Simulation summary

Q: What does PBE give for CaFCl [P4/nmm, tetragonal] (+0.75% biaxial strain in the (001) plane) (remark: doubtful)?
A: The hole effective mass mh* harmonically averaged over directions is 1.609 m_e.

Task: estimate the PBE+D3(BJ) result for ordered Cd₀.₅Hg₀.₅I₂ [P4̄m2, tetragonal].
Answer: calculated energy gap 1.45 eV

Task: estimate the PET-OMAD-S+D3(BJ) (machine-learned potential) result for AlGa₂Sb₃ [C222₁, orthorhombic].
Answer: elastic Debye temperature θD 248.2 K

Q: What does LAK give for LiMnSeTe [Cm] (+3% uniaxial strain along [100])?
A: The magnetic moment is 0.00 μB per atom.

Q: What does SevenNet-0 (machine-learned potential) give for L10 FePt [P4/mmm] (+1.6% biaxial strain in the (001) plane, other dimensions held)?
A: The lowest ω_opt(Γ) (< 0 if imaginary) is 98.79 1/cm.

Q: What does r²SCAN+rVV10 give for SnNbS₂Se₂ [Cm, monoclinic]?
A: The average DOS within approximately ±0.2 eV of the Fermi level is 0.410 states/eV per atom.

Measurements on AlN (P63mc) find a band gap of 6.2 eV (2H, 300 K).
Q: What does PBEsol give for wurtzite AlN [P6₃mc, hexagonal]?
A: The calculated Eg (direct) is 4.112 eV.

Task: estimate the LDA result for orthorhombic SiSe2 [Ibam] (remark: doubtful: it relaxed to a cell whose proportions differ from the given one's by over 8%).
Answer: lowest ω_opt(Γ) (< 0 if imaginary) 49.77 1/cm

Task: estimate the MACE-MPA-0 (machine-learned potential) result for InCe₃O [Pm3̄m, cubic] (remark: without LO-TO splitting).
Answer: highest phonon wavenumber at q = 0 (without LO–TO splitting) 332 1/cm

Task: estimate the SevenNet-0 (machine-learned potential) result for ZrNbO₄ [P4̄m2, tetragonal] (-2.4% biaxial strain in the (001) plane).
Answer: volume per atom 11.1 Å³ per atom

Task: estimate the PBE+U result for Y2FeO4 [Pbca].
Answer: maximum site-projected spin moment 3.710 μB

Task: estimate the SevenNet-l3i5 (machine-learned potential) result for ordered FeSn₀.₂₅Ge₁.₇₅ [Amm2, orthorhombic] (-2% biaxial strain in the (100) plane).
Answer: strain energy per atom 6.881 meV/atom and avg. in-plane stress (+ = tension) -3.655 GPa

Q: What does rev-vdW-DF2 give for WMo3S2Se6 [Cm]?
A: The calculated energy gap is 0.80 eV.

Task: estimate the PW91 result for ordered Ga₀.₅Al₀.₅P [P4̄m2, tetragonal] (+1.2% biaxial strain in the (110) plane).
Answer: volume per atom 21.1 Å³ per atom

Q: What does PET-OMat-S (machine-learned potential) give for Hg₃Mg₃BeS₇ [R3m, rhombohedral]?
A: The modulus of rigidity (Hill average) is 15.43 GPa, the Young's modulus (Voigt–Reuss–Hill average) is 42.30 GPa, the elastic constant C11 is 70.88 GPa, the elastic constant C12 is 45.24 GPa, the elastic constant C13 is 40.18 GPa and the elastic constant C33 is 102.9 GPa.

Task: estimate the PBE+D3(BJ) result for Li2InSb [P4/mmm] (+1.6% biaxial strain in the (001) plane) (remark: doubtful).
Answer: ⟨vF⟩ 9.600 10⁵ m/s

Q: What does PBEsol give for ScGdO₃ [P3m1, trigonal] (remark: doubtful)?
A: The me* is 2.22 m_e.

Experiment gives unstrained Al2O3 (α, R-3c) a band gap of 8.8 eV (direct).
Task: estimate the HSE06@PBE result for Al2O3 [R3m] (+0.75% uniaxial strain along [11-20]).
Answer: calculated Eg (direct) 5.726 eV

Q: What does LDA give for Ta2NbN3 [R32] (-0.8% biaxial strain in the (10-10) plane) (remark: without LO-TO splitting)?
A: The highest phonon wavenumber at q = 0 (without LO–TO splitting) is 602 1/cm.

Q: What does PBE give for Cd₅Ge₃H [I4/mcm, tetragonal]?
A: The average DOS within approximately ±0.4 eV of the Fermi level is 0.339 states/eV per atom.

Q: What does PBEsol give for Hf₃N₄ [I4̄3d, cubic]?
A: The volume per atom is 15.2 Å³ per atom.

Task: estimate the MACE-MPA-0 (machine-learned potential) result for Fe2MnNi9 [Cmmm].
Answer: modulus of rigidity (Hill average) 101.0 GPa, Young's modulus (Voigt–Reuss–Hill average) 260.0 GPa, Poisson's ratio (Voigt–Reuss–Hill average) 0.287, speed of sound (longitudinal, polycrystalline) 6.291 km/s, transverse sound velocity vt of the polycrystalline aggregate 3.437 km/s and elastic Debye temperature θD 509.3 K

Task: estimate the HSE03 result for NbTaK₂O₆ [P4mm, tetragonal].
Answer: calculated Eg (direct) 3.507 eV

In experiments on SnO2 (rutile, P42/mnm), the Debye temperature is 563 K.
Task: estimate the PBEsol result for scrutinyite-type SnO₂.
Answer: elastic Debye temperature θD 495.7 K

Q: What does PBE give for ReGe2 [I4/mmm]?
A: The average DOS within approximately ±0.2 eV of the Fermi level is 0.543 states/eV per atom, the ⟨vF⟩ is 5.664 10⁵ m/s, the modulus of rigidity (Hill average) is 86.05 GPa, the Young's modulus (Voigt–Reuss–Hill average) is 219.9 GPa, the energy per atom referenced to the C2/m structure is 207.1 meV/atom and the Poisson's ratio (Voigt–Reuss–Hill average) is 0.278.

Q: What does HSE06@PBE give for Zn₅Pb₂MgTe₈ [P3m1, trigonal]?
A: The calculated energy gap is 1.41 eV.

In the lab, unstrained SiC (alpha, wurtzite, P63mc) shows a hole mass of 1 m_e (300 K).
Q: What does LDA give for 8H-SiC [P6₃mc, hexagonal] (+1.6% uniaxial strain along [1-100])?
A: The hole effective mass mh* harmonically averaged over directions is 0.580 m_e.

Q: What does revPBE give for Cu2TeSe [P-6m2] (-2% biaxial strain in the (0001) plane) (remark: without LO-TO splitting)?
A: The highest phonon wavenumber at q = 0 (without LO–TO splitting) is 157 1/cm.

Task: estimate the PBE result for ScGaCu₂O₄ [P3̄m1, trigonal].
Answer: calculated Eg (direct) 1.328 eV

Q: What does PBEsol give for monoclinic Ag₂CO₃ (-0.8% uniaxial strain along [010])?
A: The me* is 0.81 m_e.

Q: What does PET-OMat-S (machine-learned potential) give for MgHgSe2 [P3m1]?
A: The elastic constant C44 is 13.40 GPa.

Q: What does Stillinger-Weber (force field) give for ordered CdSe₀.₄Te₀.₆ [Cm, monoclinic]?
A: The volume per atom is 31.3 Å³ per atom.